First-principles data

Ir2La3 (space group No. 148) (at the r2SCAN equilibrium geometry) was studied in LAK (remark: the structure isn't fully relaxed), where its average carrier speed at the Fermi level equals 2.68 ×10⁵ m/s.

Within r2SCAN + SOC, Au2Na (space group No. 227) (at the r2SCAN equilibrium geometry) is found to have an average carrier speed at the Fermi level of 9.95 ×10⁵ m/s.

Within DFT-PBEsol, Pt8In2As (space group P4/mmm) (r2SCAN structure) is found to have an average carrier speed at the Fermi level of 3.97 ×10⁵ m/s.

BeHfSi (space group No. 194) (at the r2SCAN equilibrium geometry) was studied in DFT-r2SCAN, where its average carrier speed at the Fermi level equals 6.52 ×10⁵ m/s.

Within DFT-HSE06, FeSi-type ReSi (at the r2SCAN equilibrium geometry) is found to have an average carrier speed at the Fermi level of 4.41 ×10⁵ m/s.

Within DFT-r2SCAN, Ga12PdY4 (space group No. 229) (at the r2SCAN equilibrium geometry) is found to have an average carrier speed at the Fermi level of 6.96 ×10⁵ m/s.

Within r2SCAN + SOC, Bi2Pd3S2 (space group No. 12) (r2SCAN-relaxed structure, c < b < a) is found to have an average carrier speed at the Fermi level of 4.84 ×10⁵ m/s.

Within DFT-HSE06, RbIn4 (space group I4/mmm) (r2SCAN structure) is found to have an average carrier speed at the Fermi level of 10.5 ×10⁵ m/s.

Within DFT-PBEsol, Ir5Mg2GeB2 (space group No. 127) (at the r2SCAN equilibrium geometry) is found to have an average carrier speed at the Fermi level of 7.57 ×10⁵ m/s.

Within r2SCAN + SOC, HfNi4As2 (space group P42/mnm) (r2SCAN structure) is found to have an average carrier speed at the Fermi level of 2.78 ×10⁵ m/s.

SnZn5La2 (space group No. 63) (r²SCAN meta-GGA geometry, axes labelled b, c, a from longest to shortest) was studied in DFT-HSE06, where its average carrier speed at the Fermi level equals 4.84 ×10⁵ m/s.

Within r2SCAN + SOC, RhNiP (space group No. 189) (at the r2SCAN equilibrium geometry) is found to have an average carrier speed at the Fermi level of 3.31 ×10⁵ m/s.